At the GGA-PBEsol level, the (111) surface of VPd3 (Pm-3m) (8.9 Å film) (remark: doubtful: the cell isn't fully relaxed) shows a net moment of 0.19 μB/atom.
At the r2SCAN+rVV10 level, a sheet of Mn2SnS6 (C2/m) (2 layers) shows a net moment of 0.67 μB/atom.
According to DFT-LDA, ScCr2Ga4 (I4/mmm) has a net moment of 0.08 μB/atom.
At the DFT-LDA level, VCr₄Al (P4/mmm) shows a net moment of 0.00 μB/atom.
According to r2SCAN meta-GGA, BaEr₂NiO₅ (Immm) has a net moment of 0.89 μB/atom.
At the HSE06 hybrid DFT level, the (100) surface of FePdP (P4/nmm) (5.4 Å film) shows a net moment of 0.87 μB/atom.
At the GGA-PBEsol level, CoPtNi2Al4 (P4mm) shows a net moment of 0.05 μB/atom.
According to r2SCAN meta-GGA, TiAgAuGa (P4/nmm) has a net moment of 0.29 μB/atom.
According to DFT-LDA, EuTl₃(111) surface (Pm3̄m) (8.2 Å film) has a net moment of 1.77 μB/atom.
At the GGA-PBEsol level, Pt₂PdNi₃(112̄0) surface (P3m1) (6.7 Å film) shows a net moment of 0.54 μB/atom.
At the HSE06 hybrid DFT level, FrK₂CrO₄(100) surface (I4̄2m) (6.4 Å film) shows a net moment of 0.12 μB/atom.
At the HSE06 hybrid DFT level, Rh₅Ni₄(001) surface (I4/mmm) (5.5 Å film) shows a net moment of 1.10 μB/atom.
According to vdW-DF2, the (100) surface of UBiTe (P4/nmm) (4.3 Å film) has a net moment of 0.97 μB/atom.
At the r2SCAN meta-GGA level, LaCoNiAs₂ (I4̄m2) shows a net moment of 0.32 μB/atom.
At the PBEsol+SOC level, Fe₂Al (I4₁/amd) shows a net moment of 1.40 μB/atom.
According to r2SCAN meta-GGA, a (001) film of TiMoAl4 (about 12 Å thick ({001} on the underlying tetragonal axes)) has a net moment of 0.03 μB/atom.
At the rSCAN level, TiVIn (I4mm) shows a net moment of 0.60 μB/atom.
At the r2SCAN meta-GGA level, CsCo₂S₂(101) surface (I4/mmm) (10.7 Å film) shows a net moment of 1.00 μB/atom.
According to r2SCAN meta-GGA, Pd₅Ni₂(100) surface (I4/mmm) (5.4 Å film) (remark: doubtful: the cells may differ in a second way, such as a distortion that only some of them made, so their differences needn't come from the stated change) has a net moment of 0.52 μB/atom.
At the GGA-PBEsol level, the (100) surface of USiSe (I4/mmm) (7.7 Å film) shows a net moment of 0.61 μB/atom.
At the MS-PBEl level, Fe₃Ir(100) surface (Pmmn) (4.0 Å film) shows a net moment of 2.31 μB/atom.
According to DFT-LDA, MnBiS₂Br(100) surface (C2/m) (18.7 Å film) (remark: not the ground state) has a net moment of 1.00 μB/atom.
According to GGA-PBEsol, the (10-11) surface of Nb4VSn2 (R-3m) (8.0 Å film) has a net moment of 0.00 μB/atom.
At the r2SCAN meta-GGA level, PdNi₅(101̄0) surface (P6̄2m) (3.8 Å film) shows a net moment of 0.76 μB/atom.